When Cs₂F₅Ga (P4/mmm) is calculated with r2SCAN, the E_form is -3.05 eV/atom.
When Pt7TeO16 (C2/m) is calculated with r2SCAN, the E_form is -0.63 eV/atom.
We ran r2SCAN on AsGeLa (P2₁/m) (spin polarization neglected) and found that its E_form is -1.07 eV/atom.
We ran r2SCAN on CuDySi₃ (I4mm) and found that its E_form is -0.30 eV/atom.